{"formula": "tetragonal HfZr2TiO8", "sg": "P-42m", "case": "neutral Zr self-interstitial (Zr_i), supercell of 24 atoms", "xc": "HSE06", "calculated widest gap near the Fermi level [eV]": 3.023, "calculated gap between filled and empty levels [eV]": 1.108}
{"formula": "orthorhombic BeSiN2", "sg": "Pna21", "case": "Mn substituting for Si, 1 in 8", "xc": "HSEsol", "calculated widest gap near the Fermi level [eV]": 1.933, "calculated gap between filled and empty levels [eV]": 1.933, "net spin moment of the cell [μB]": 3, "largest spin moment on one atom [μB]": 2.664}